| Crystal | System | Method | Remark | ¹⁷O NMR quadrupolar coupling parameter C_Q [MHz] |
|---|---|---|---|---|
| amorphous InGaZnO4 with a low mass density of 5.53 g cm⁻³ | O atom (bonded to 1 In, 1 Ga and 2 Zn; 3.75 Å from the defect) at interstitial H (charge +1; as a hydroxyl; nearest metals Zn at 2.3 Å, Ga at 2.5 Å, In at 2.6 Å, Zn at 2.8 Å and In at 2.9 Å) | HSE06 on r2SCAN geometries | such values missed their lab check; a learned potential made the glass | 3.08 |